Calculated properties

Within r2SCAN+rVV10, the band of the antisymmetric N-H stretch of NH2 bonded to Si (2 modes per cell) at the reacting site after the step N-H* + HfCl4 → N-HfCl3* + HCl on Si(100)-(2×1), with one NH2 and one H on each dimer, and every NH2 on the same side of the row (1.2 nm² cell) (remark: not checked against measurements; this method's intensities are noisy on Si and Ge, and weak ones by twofold or more; the product may have lower forms) is found to have a surface-normal component of the infrared intensity per cell of 2.4 km/mol.